First-principles data

formula; symmetry; method; alloy formation enthalpy from the I-42m parent compounds CuInSe2 and CuGaSe2 [meV/atom]
Cu2InGaSe4; I-4, No. 82; MS2; -4.838